DFT results

| crystal | symmetry | system | theory | remark | donor level (0/+1) above Ev [eV] | donor level (0/+1) below Ec [eV] |
|---|---|---|---|---|---|---|
| BiCa₂O₆V | Cmc2₁ | F(O), site 8b at 0.15 0.5 0.75 | DFT-HSE06 | further charges may be stable | 3.04 | 1.16 |